formula  case  method  remark  number of free carriers per dopant atom in the host bands
cubic In$_{2}$O$_{3}$ (space group Ia-3) in which S replaces 2.08% of the O atoms (9.5×10²⁰ cm⁻³)  without spin-orbit coupling, periodic arrangement of neutral dopant atoms, undoped bulk r2SCAN cell dimensions  TASK on r2SCAN geometries  not checked against measurements  0.00
2H-stacked MoTe$_{2}$ (P63/mmc) in which bromine substitutes for 2.08% of the tellurium atoms (impurity density 5.4×10²⁰ cm⁻³)  layered bulk, q = 0 dopants in a periodic supercell, cell fixed at the host r2SCAN+rVV10 lattice, dopant site m, spin-orbit coupling not included  LAK on r2SCAN+rVV10 geometries  not checked against measurements; another form is close in energy, and other methods may prefer it; one dopant per cell can't show mixed charge states  0.00
4H-SiC (space group P6₃mc) in which Tl replaces 6.25% of the C atoms (3.0×10²¹ cm⁻³)  charge-neutral periodic doping, hexagonal site bonded to 4 silicon atoms, cell fixed to the undoped r2SCAN lattice, dopant site symmetry 3m, no spin-orbit interaction  LAK on r2SCAN geometries  not checked against measurements; the structure may be peculiar to so small a cell; another form is close in energy, and other methods may prefer it; one dopant per cell can't show mixed charge states  0.00
heavily Ge-doped InAlP$_{2}$ (P-4m2) with 6.25% substitution on the Al sublattice (6.8×10²⁰ cm⁻³)  ordered alloy phase, periodic dopants in the neutral charge state, undoped r2SCAN lattice vectors, spin-orbit effects omitted  LAK on r2SCAN geometries  not checked against measurements; one dopant per cell can't show mixed charge states  0.00
2H-MoTe$_{2}$:Re (P63/mmc, 12.5% Mo-site substitution, [Re] = 1.6×10²¹ cm⁻³)  no SOC, bulk layered, periodic neutral dopants at the undoped r2SCAN+rVV10 lattice constants, mm2 site  HSE06 on r2SCAN+rVV10 geometries  not checked against measurements; another form is close in energy, and other methods may prefer it; one dopant per cell can't show mixed charge states  0.00
Sn-doped MgZnO$_{2}$ (Pmc2₁) with 3.12% of the Mg sites replaced by Sn (6.6×10²⁰ cm⁻³)  ordered alloy phase, periodic dopants in the neutral charge state, undoped r2SCAN lattice vectors, spin-orbit effects omitted  LAK on r2SCAN geometries  not checked against measurements; one dopant per cell can't show mixed charge states  0.00
P63mc phase of GaN incorporating 2.7×10²¹ Sn atoms per cm³ in place of 6.25% of its N atoms  without spin-orbit coupling, periodic arrangement of neutral dopant atoms, undoped bulk r2SCAN cell dimensions  LAK on r2SCAN geometries  not checked against measurements; one dopant per cell can't show mixed charge states  0.00
heavily Ge-doped InAlP$_{2}$ (P-4m2) with 3.12% substitution on the Al sublattice (3.4×10²⁰ cm⁻³)  ordered alloy phase, periodic dopants in the neutral charge state, undoped r2SCAN lattice vectors, spin-orbit effects omitted  LAK on r2SCAN geometries  not checked against measurements; one dopant per cell can't show mixed charge states  0.00